Calculated properties

RPBE run on Mo₄SiB₄ (space group P4̄m2, no. 115), (001) facet (remark: on (001), nearest to Si) finished: dissociative adsorption barrier of gas-phase O₂ (RPBE) = 0.03 eV, dissociative chemisorption energy of O₂ with fragments on neighbouring sites at the RPBE level = -5.04 eV
RPBE run on Ni2RuPt4Ag2 (space group P-3m1), (0001) surface (remark: on (0001), next to Ag) finished: dissociative adsorption barrier of gas-phase O₂ (RPBE) = 1.42 eV, O₂ dissociation TS energy (RPBE) = 1.42 eV, dissociative chemisorption energy of O₂ with fragments on neighbouring sites at the RPBE level = 1.34 eV
RPBE run on Co5Pt2 (space group C2/m), (112) surface (remark: on (112), nearest to Co) finished: dissociative adsorption barrier of gas-phase O₂ (RPBE) = 0.06 eV
RPBE run on IrPt₅Ge₃ (space group I4̄m2, no. 119), (001) facet (remark: on (001), next to Ge and Pt) finished: dissociative adsorption barrier of gas-phase O₂ (RPBE) = 0.25 eV, activation barrier E_a for O₂(ads) dissociation calculated with the RPBE functional = 0.48 eV, O₂ dissociation TS energy (RPBE) = 0.25 eV, dissociative chemisorption energy of O₂ with fragments on neighbouring sites at the RPBE level = -1.46 eV
RPBE run on Pd2Pt2Cu5Au11 (space group C2/m), (001) surface (remark: on (001), next to Au and Cu) finished: dissociative adsorption barrier of gas-phase O₂ (RPBE) = 1.52 eV, O₂ dissociation TS energy (RPBE) = 1.52 eV, dissociative chemisorption energy of O₂ with fragments on neighbouring sites at the RPBE level = 0.55 eV